* Mg$_{2}$O$_{3}$Zn in Immm, No. 71, (010)-plane biaxial strain: -1.6%: PBEsol low-frequency dielectric constant 13
* zincblende GaN: PBE+D3(BJ) low-frequency dielectric constant 11; vs lab value: static permittivity = 9.3 (zincblende)